First-principles data

Au$_7$Pd (space group Fm$\bar{3}$m), Ag at the Au position (next to 12 Au), 14.3% Ag by LDA => density of states within about 0.4 eV of the Fermi energy 0.322 states/eV per atom
In$_4$Mg$_9$ (space group I4/m) by v2-sregTM => density of states within about 0.4 eV of the Fermi energy 0.386 states/eV per atom
LiTiPtGa (space group P4/nmm) by LDA => density of states within about 0.4 eV of the Fermi energy 0.453 states/eV per atom
Fe3IrSi4 (space group R3), neutral Si vacancy (next to 5 Fe, 2 Ir and 6 Si), 32-atom cell by optB88-vdW => density of states within about 0.4 eV of the Fermi energy 0.742 states/eV per atom, DOS spin polarization near E$_F$ 0.34 %, net spin magnetization integrated over the cell 4.746 Bohr magnetons, max. atomic spin moment m$_s$ 1.464 Bohr magnetons